Calculated properties

We ran DFT-LDA on ScIn2S4 [No. 74] (sheared by +1.5% between the [100] and [001] axes) and found that its density of states within about 0.4 eV of the Fermi energy is 0.399 states/eV per atom.

We ran OFR2 on SnGe2SeTe2 [No. 164] (+3% (11-20) biaxial strain) and found that its computed energy gap is 0.00 eV.

When NaZnF3 [R3c] is calculated with DFT (PBEsol), the softest optical mode frequency at q = 0 (negative if unstable) is 112.8 cm^-1.

We ran mBEEF on HfPd8 [No. 139] and found that its E_form is -0.48 eV atom⁻¹.

We ran vdW-DF-cx on Co2AgS4 [Fd-3m] (at 2.5 GPa) and found that its density of states within about 0.4 eV of the Fermi energy is 0.527 states/eV per atom.

We ran PET-OMat-S (machine-learned potential) on CuFeBi [No. 129] (uniaxial [001] strain of +0.8%) and found that its E_strain is 0.122 meV per atom and its tension-positive uniaxial stress is 0.287 GPa.

When Ti2WCr2Mo [C2/m] (on the lattice of Zr2WCr2Mo) is calculated with rVV10, the density of states within about 0.2 eV of the Fermi energy is 0.625 states/eV per atom.

When NaAg3HfS4 [No. 111] is calculated with PET-MAD-S 1.6 (machine-learned potential), the atomic volume is 25.2 A^3/atom.

When SrFeHgGa2 [No. 123] is calculated with PBEsol+SOC (remark: not the ground state; doubtful), the density of states within about 0.2 eV of the Fermi energy is 0.447 states/eV per atom.

We ran HSEsol on ordered Cs0.5K0.5CuC2 [No. 123] (+0.5% (001) biaxial strain) and found that its computed minimum direct band gap is 3.057 eV.

When C2H6Hg2O6S2 [No. 15] (under an applied pressure of 3 GPa) is calculated with r2SCAN+D4 (remark: doubtful), the orientationally averaged effective hole mass (harmonic average) is 1.407 m0.

We ran vdW-DF2 on CdSnO3 [No. 148] (under an applied pressure of 10 GPa) and found that its atomic volume is 13.3 A^3/atom.

We ran BEEF-vdW on Ag3LaZr2 [P4/mmm] and found that its atomic volume is 23.1 A^3/atom.

We ran SOGGA on Hf2NbS3Te3 [No. 156] (remark: doubtful: it includes the strain energy of another functional's geometry) and found that its E_form is -0.99 eV atom⁻¹.

When BiSbSe3 [No. 8] is calculated with r2SCAN meta-GGA (remark: doubtful), the orientationally averaged effective hole mass (harmonic average) is 0.993 m0.

When Sb2Se2Te [No. 160] (sheared by +0.75% between the [11-20] and [1-100] axes) is calculated with r2SCAN+D4, the computed energy gap is 0.55 eV.

When WAs2 [No. 12] (+2.4% (100) biaxial strain) is calculated with r2SCAN meta-GGA, the largest As–ligand distance in the first coordination shell is 2.973 Å and the lattice strain Δd/d0 of the (100) planes is -1.524 %.

We ran MS-B86bl on Cr2OTeBr2 [Pmmn] (at 1 GPa) and found that its density of states within about 0.4 eV of the Fermi energy is 0.390 states/eV per atom, its spin polarization ratio near the Fermi energy is 81.74 % and its largest local spin magnetic moment μ_spin is 3.455 μ_B.

When ScTiHf2Pd12 [No. 139] is calculated with WC, the density of states within about 0.4 eV of the Fermi energy is 0.162 states/eV per atom.

When PtTiGeSi [P4mm] is calculated with DFT (PBEsol), the density of states within about 0.2 eV of the Fermi energy is 0.721 states/eV per atom, the mean Fermi velocity ⟨vF⟩ is 3.969 10⁵ m/s, the polycrystalline shear modulus in the Voigt-Reuss-Hill approximation is 47.02 GPa, the VRH Young's modulus is 128.3 GPa, the C11 is 166.9 GPa and the C12 is 152.4 GPa.

We ran DFT-LDA on Hf2SnS4Se2 [No. 156] (+1.5% biaxial strain in (0001), no Poisson relaxation) and found that its E_strain is 4.819 meV per atom and its mean in-plane stress σ∥ (positive = tensile) is 2.366 GPa.

We ran HSE06+D3(BJ) on C6Br4S4 [No. 14] and found that its E_form is 0.21 eV atom⁻¹.

When MnCu4S5 [I-4] (+2% biaxial strain in the (001) plane, other dimensions held) is calculated with DFT (PBEsol) (remark: doubtful), the E_strain is 7.680 meV per atom.

When Cd2SnPbPAs3 [No. 1] (+3% biaxial strain in (001), no Poisson relaxation) is calculated with r2SCAN meta-GGA, the E_strain is 16.91 meV per atom and the mean in-plane stress σ∥ (positive = tensile) is 3.094 GPa.